Simulation summary

Task: estimate the r2SCAN+SOC + Boltzmann transport with a constant mean free path result for LuRhGe (space group Pnma) (r2SCAN-relaxed structure, b < a < c) (remark: not checked against measurements).
Answer: [ρ(B) − ρ(0)]/ρ(0) (orbital, B ⊥ J, mean of three axes, Bλ = 100 T nm) 1.0 %, [ρ(B) − ρ(0)]/ρ(0) (orbital, B ⊥ J, mean of three axes, Bλ = 1000 T nm) 28 %, three-axis-averaged longitudinal orbital magnetoresistance at Bλ = 100 T·nm 0.33 % and three-axis-averaged longitudinal orbital magnetoresistance at Bλ = 1000 T·nm 8.9 %

Task: estimate the LAK + Boltzmann transport with a constant mean free path result for B2 TiOs (r2SCAN-optimized geometry) (remark: not checked against measurements).
Answer: [ρ(B) − ρ(0)]/ρ(0) (orbital, B ⊥ J, mean of three axes, Bλ = 100 T nm) 0.90 %, [ρ(B) − ρ(0)]/ρ(0) (orbital, B ⊥ J, mean of three axes, Bλ = 1000 T nm) 51 %, three-axis-averaged longitudinal orbital magnetoresistance at Bλ = 100 T·nm 0.10 % and three-axis-averaged longitudinal orbital magnetoresistance at Bλ = 1000 T·nm 1.4 %

Task: estimate the r2SCAN+SOC + Boltzmann transport with a constant mean free path result for CsCl-type IrAl (r2SCAN-optimized geometry) (remark: not checked against measurements).
Answer: [ρ(B) − ρ(0)]/ρ(0) (orbital, B ⊥ J, mean of three axes, Bλ = 100 T nm) 1.2 %, [ρ(B) − ρ(0)]/ρ(0) (orbital, B ⊥ J, mean of three axes, Bλ = 1000 T nm) 41 %, three-axis-averaged longitudinal orbital magnetoresistance at Bλ = 100 T·nm 0.32 % and three-axis-averaged longitudinal orbital magnetoresistance at Bλ = 1000 T·nm 5.1 %

Q: What does LAK + Boltzmann transport with a constant mean free path give for Li$_{2}$Sb (space group P$\bar{6}$2c) (r2SCAN-optimized geometry) (remark: not checked against measurements)?
A: The [ρ(B) − ρ(0)]/ρ(0) (orbital, B ⊥ J, mean of three axes, Bλ = 100 T nm) is 0.70 %, the [ρ(B) − ρ(0)]/ρ(0) (orbital, B ⊥ J, mean of three axes, Bλ = 1000 T nm) is 33 %, the three-axis-averaged longitudinal orbital magnetoresistance at Bλ = 100 T·nm is 0.48 % and the three-axis-averaged longitudinal orbital magnetoresistance at Bλ = 1000 T·nm is 20 %.

Task: estimate the PBEsol + Boltzmann transport with a constant mean free path result for antiperovskite La3InN (space group Pm-3m) (r2SCAN structure) (remark: not checked against measurements; without dispersion, so weakly bound layers or chains may lie too far apart).
Answer: [ρ(B) − ρ(0)]/ρ(0) (orbital, B ⊥ J, mean of three axes, Bλ = 100 T nm) 1.3 %, [ρ(B) − ρ(0)]/ρ(0) (orbital, B ⊥ J, mean of three axes, Bλ = 1000 T nm) 29 %, three-axis-averaged longitudinal orbital magnetoresistance at Bλ = 100 T·nm 0.46 % and three-axis-averaged longitudinal orbital magnetoresistance at Bλ = 1000 T·nm 6.0 %

Task: estimate the LAK + Boltzmann transport with a constant mean free path result for Pt$_{5}$GaP (space group P4/mmm) (r2SCAN-optimized geometry) (remark: not checked against measurements; the lattice has imaginary phonons at 295 K in one or more functionals).
Answer: [ρ(B) − ρ(0)]/ρ(0) (orbital, B ⊥ J, mean of three axes, Bλ = 100 T nm) 1.3 %, [ρ(B) − ρ(0)]/ρ(0) (orbital, B ⊥ J, mean of three axes, Bλ = 1000 T nm) 44 %, three-axis-averaged longitudinal orbital magnetoresistance at Bλ = 100 T·nm 0.41 % and three-axis-averaged longitudinal orbital magnetoresistance at Bλ = 1000 T·nm 9.6 %

Task: estimate the r2SCAN + Boltzmann transport with a constant mean free path result for hafnium silicon selenide (space group P4/nmm) (r2SCAN-optimized geometry) (remark: not checked against measurements).
Answer: [ρ(B) − ρ(0)]/ρ(0) (orbital, B ⊥ J, mean of three axes, Bλ = 100 T nm) 5.3 %, [ρ(B) − ρ(0)]/ρ(0) (orbital, B ⊥ J, mean of three axes, Bλ = 1000 T nm) 150 %, three-axis-averaged longitudinal orbital magnetoresistance at Bλ = 100 T·nm 3.3 % and three-axis-averaged longitudinal orbital magnetoresistance at Bλ = 1000 T·nm 42 %

Task: estimate the HSE06 + Boltzmann transport with a constant mean free path result for ε-tantalum nitride (space group P$\bar{6}$2m) (r2SCAN-optimized geometry) (remark: not checked against measurements).
Answer: [ρ(B) − ρ(0)]/ρ(0) (orbital, B ⊥ J, mean of three axes, Bλ = 100 T nm) 0.33 %, [ρ(B) − ρ(0)]/ρ(0) (orbital, B ⊥ J, mean of three axes, Bλ = 1000 T nm) 23 %, three-axis-averaged longitudinal orbital magnetoresistance at Bλ = 100 T·nm 0.025 % and three-axis-averaged longitudinal orbital magnetoresistance at Bλ = 1000 T·nm 1.1 %

Task: estimate the PBEsol + Boltzmann transport with a constant mean free path result for Nb5Sb4 (space group I4/m) (r2SCAN structure) (remark: not checked against measurements).
Answer: [ρ(B) − ρ(0)]/ρ(0) (orbital, B ⊥ J, mean of three axes, Bλ = 100 T nm) 3.3 %, [ρ(B) − ρ(0)]/ρ(0) (orbital, B ⊥ J, mean of three axes, Bλ = 1000 T nm) 92 %, three-axis-averaged longitudinal orbital magnetoresistance at Bλ = 100 T·nm 2.7 % and three-axis-averaged longitudinal orbital magnetoresistance at Bλ = 1000 T·nm 58 %

Q: What does r2SCAN+SOC + Boltzmann transport with a constant mean free path give for LuOs2Si2 (space group I4/mmm) (r2SCAN structure) (remark: not checked against measurements)?
A: The [ρ(B) − ρ(0)]/ρ(0) (orbital, B ⊥ J, mean of three axes, Bλ = 100 T nm) is 0.53 %, the [ρ(B) − ρ(0)]/ρ(0) (orbital, B ⊥ J, mean of three axes, Bλ = 1000 T nm) is 20 %, the three-axis-averaged longitudinal orbital magnetoresistance at Bλ = 100 T·nm is 0.19 % and the three-axis-averaged longitudinal orbital magnetoresistance at Bλ = 1000 T·nm is 8.1 %.

Task: estimate the PBEsol + Boltzmann transport with a constant mean free path result for ZrMoSi (space group Pnma) (r2SCAN-relaxed structure, b < a < c) (remark: not checked against measurements).
Answer: [ρ(B) − ρ(0)]/ρ(0) (orbital, B ⊥ J, mean of three axes, Bλ = 100 T nm) 3.1 %, [ρ(B) − ρ(0)]/ρ(0) (orbital, B ⊥ J, mean of three axes, Bλ = 1000 T nm) 76 %, three-axis-averaged longitudinal orbital magnetoresistance at Bλ = 100 T·nm 1.4 % and three-axis-averaged longitudinal orbital magnetoresistance at Bλ = 1000 T·nm 27 %

Q: What does LAK + Boltzmann transport with a constant mean free path give for ScOs2 (space group P63/mmc) (r2SCAN structure) (remark: not checked against measurements)?
A: The [ρ(B) − ρ(0)]/ρ(0) (orbital, B ⊥ J, mean of three axes, Bλ = 100 T nm) is 1.5 %, the [ρ(B) − ρ(0)]/ρ(0) (orbital, B ⊥ J, mean of three axes, Bλ = 1000 T nm) is 43 %, the three-axis-averaged longitudinal orbital magnetoresistance at Bλ = 100 T·nm is 0.61 % and the three-axis-averaged longitudinal orbital magnetoresistance at Bλ = 1000 T·nm is 14 %.

Task: estimate the LAK + Boltzmann transport with a constant mean free path result for HfBeSi (space group P6$_{3}$/mmc) (r2SCAN-optimized geometry) (remark: not checked against measurements).
Answer: [ρ(B) − ρ(0)]/ρ(0) (orbital, B ⊥ J, mean of three axes, Bλ = 100 T nm) 9.3 %, [ρ(B) − ρ(0)]/ρ(0) (orbital, B ⊥ J, mean of three axes, Bλ = 1000 T nm) 170 %, three-axis-averaged longitudinal orbital magnetoresistance at Bλ = 100 T·nm 6.2 % and three-axis-averaged longitudinal orbital magnetoresistance at Bλ = 1000 T·nm 64 %

Q: What does r2SCAN+SOC + Boltzmann transport with a constant mean free path give for PbNb3S6 (space group P63/mcm) (r2SCAN structure) (remark: not checked against measurements)?
A: The [ρ(B) − ρ(0)]/ρ(0) (orbital, B ⊥ J, mean of three axes, Bλ = 100 T nm) is 2.2 %, the [ρ(B) − ρ(0)]/ρ(0) (orbital, B ⊥ J, mean of three axes, Bλ = 1000 T nm) is 64 %, the three-axis-averaged longitudinal orbital magnetoresistance at Bλ = 100 T·nm is 0.059 % and the three-axis-averaged longitudinal orbital magnetoresistance at Bλ = 1000 T·nm is 0.52 %.

Task: estimate the r2SCAN + Boltzmann transport with a constant mean free path result for parkerite-type Pd$_{3}$Bi$_{2}$Se$_{2}$ (r²SCAN geometry, cell setting with c < b < a) (remark: not checked against measurements).
Answer: [ρ(B) − ρ(0)]/ρ(0) (orbital, B ⊥ J, mean of three axes, Bλ = 100 T nm) 1.5 %, [ρ(B) − ρ(0)]/ρ(0) (orbital, B ⊥ J, mean of three axes, Bλ = 1000 T nm) 45 %, three-axis-averaged longitudinal orbital magnetoresistance at Bλ = 100 T·nm 0.78 % and three-axis-averaged longitudinal orbital magnetoresistance at Bλ = 1000 T·nm 18 %

Q: What does PBEsol + Boltzmann transport with a constant mean free path give for Hf$_{2}$Ni$_{2}$Sn (space group P4$_{2}$/mnm) (r2SCAN-optimized geometry) (remark: not checked against measurements)?
A: The [ρ(B) − ρ(0)]/ρ(0) (orbital, B ⊥ J, mean of three axes, Bλ = 100 T nm) is 2.6 %, the [ρ(B) − ρ(0)]/ρ(0) (orbital, B ⊥ J, mean of three axes, Bλ = 1000 T nm) is 70 %, the three-axis-averaged longitudinal orbital magnetoresistance at Bλ = 100 T·nm is 0.97 % and the three-axis-averaged longitudinal orbital magnetoresistance at Bλ = 1000 T·nm is 18 %.